DFT results

compound, case, functional, remark, "E_c,int from the path's maximum slope, forward direction [MV/cm]", "theoretical intrinsic coercivity from the steepest slope of the polarization-reversal path, backward [MV/cm]"
polar o-ZrO2 co-doped on the cation sublattice with Sc (6.25%) and Ta (6.25%), "stress-free, one quasi-random Zr28Sc2Ta2O64 cell, uniform polarization reversal through the tetragonal structure", DFT-r2SCAN, the same calculation in r2SCAN+rVV10 missed its lab check; real films switch at far lower fields, 9.6, 11.2
"HfO2:Al (Pca2₁, 6.25% cation-site substitution, 1.56% of O sites vacant for charge balance)", "(111) film at 0% biaxial strain, one quasi-random Hf30Al2O63 cell, uniform polarization reversal through the tetragonal structure", r2SCAN+rVV10, this method missed its lab check; the tetragonal structure is distorted; real films switch at far lower fields, 11.9, 7.2
"orthorhombic ZrO2 (Pca21, No. 29) with 6.25% of its cations replaced by La, one (001) cation plane being filled before the adjacent one is started, and 1.56% of its O sites left vacant to balance the charge", "stress-free, Zr30La2O63 cell, uniform polarization reversal through the tetragonal structure", DFT (LDA), the same calculation in r2SCAN+rVV10 missed its lab check; real films switch at far lower fields, 13.6, 8.5
wurtzite AlN doped with 41.7% Sc on the cation sites, "(0001) film at +1% biaxial strain, one quasi-random Al28Sc20N48 cell, uniform polarization reversal through the layered hexagonal structure", DFT-r2SCAN, the same calculation in r2SCAN+rVV10 missed its lab check; real films switch at far lower fields, 14.6, 14.8
wurtzite AlN doped with 33.3% Gd on the cation sites, "(0001) film at +2% biaxial strain, one quasi-random Al32Gd16N48 cell, uniform polarization reversal through the layered hexagonal structure", DFT-PBEsol, the same calculation in r2SCAN+rVV10 missed its lab check; real films switch at far lower fields, 23.4, 23.8
wurtzite GaN with Gd on 8.33% of the cation sites, "(0001) film at -1% biaxial strain, one quasi-random Ga44Gd4N48 cell, uniform polarization reversal through the layered hexagonal structure", DFT-PBEsol, the same calculation in r2SCAN+rVV10 missed its lab check; real films switch at far lower fields, 42.9, 42.8
wurtzite Al0.67Sc0.33N alloyed with Be at 8.33% of the metal sites and O at 8.33% of the non-metal sites, "stress-free, one quasi-random Al28Sc16Be4N44O4 cell, uniform polarization reversal through the layered hexagonal structure", DFT (LDA), the same calculation in r2SCAN+rVV10 missed its lab check; real films switch at far lower fields, 7.1, 8.2
"HfO2:Ba (Pca2₁, 3.12% cation-site substitution, 1.56% of O sites vacant for charge balance)", "(001) film at -2% biaxial strain, one quasi-random Hf31BaO63 cell, uniform polarization reversal with oxygen crossing the cation planes, through Pbcm", DFT-r2SCAN, the same calculation in r2SCAN+rVV10 missed its lab check; real films switch at far lower fields, 22.3, 20.8
"polar orthorhombic (Pca21) HfO2 with 12.5% Ce on the cation sites, the dopants filling adjacent cation planes in turn, normal to the a axis", "stress-free, Hf28Ce4O64 cell, uniform polarization reversal with oxygen crossing the cation planes, through Pbcm", DFT-PBEsol, the same calculation in r2SCAN+rVV10 missed its lab check; real films switch at far lower fields, 16.1, 16.1
"HfO2 in the polar orthorhombic Pca2_1 structure with Gd replacing 6.25% and Si replacing 3.12% of the cations, charge-balanced by vacancies on 1.56% of the O sites", "stress-free, one quasi-random Hf29Gd2SiO63 cell, uniform polarization reversal through the tetragonal structure", r2SCAN+rVV10, this method missed its lab check; real films switch at far lower fields, 10.4, 7.8
"ZrO2:Al (Pca2₁, 6.25% cation-site substitution, 1.56% of O sites vacant for charge balance)", "(001) film at 0% biaxial strain, one quasi-random Zr30Al2O63 cell, uniform polarization reversal with the polar and spacer layers swapping roles", DFT-r2SCAN, the same calculation in r2SCAN+rVV10 missed its lab check; real films switch at far lower fields, 4.7, 2.5
polar o-HfO2 co-doped on the cation sublattice with Gd (3.12%) and Nb (3.12%), "stress-free, one quasi-random Hf30GdNbO64 cell, uniform polarization reversal with the polar and spacer layers swapping roles", r2SCAN+rVV10, this method missed its lab check; another path to the same state is lower; real films switch at far lower fields, 15.5, 16.0
"ZrO2:Mn (Pca2₁, 3.12% cation-site substitution, 1.56% of O sites vacant for charge balance)", "stress-free, one quasi-random Zr31MnO63 cell, uniform polarization reversal through the tetragonal structure", r2SCAN+rVV10, this method missed its lab check; real films switch at far lower fields, 8.9, 7.0
wurtzite Al0.75Sc0.25N doped with 12.5% Lu on the cation sites, "stress-free, one quasi-random Al30Sc12Lu6N48 cell, uniform polarization reversal through the layered hexagonal structure", DFT-PBEsol, the same calculation in r2SCAN+rVV10 missed its lab check; real films switch at far lower fields, 9.8, 9.6
polar orthorhombic (Pca21) HfO2 with Y on 6.25% of the cation sites and F on 3.12% of the anion sites, "stress-free, one quasi-random Hf30Y2O62F2 cell, uniform polarization reversal with oxygen crossing the cation planes, through Pbcm", DFT-PBEsol, the same calculation in r2SCAN+rVV10 missed its lab check; real films switch at far lower fields, 17.6, 17.6
"HfO2:Ca (Pca2₁, 3.12% cation-site substitution, 1.56% of O sites vacant for charge balance)", "(111) film at -3% biaxial strain, one quasi-random Hf31CaO63 cell, uniform polarization reversal through the tetragonal structure", DFT (LDA), "the same calculation in r2SCAN+rVV10 missed its lab check; the tetragonal structure is no minimum here, so the path may pass by others; real films switch at far lower fields", 10.0, 7.4